{"formula": "K4Cd2CS2", "sg": "No. 123", "xc": "r2SCAN", "density of states within about 0.2 eV of the Fermi level [states/eV per atom]": 0.493}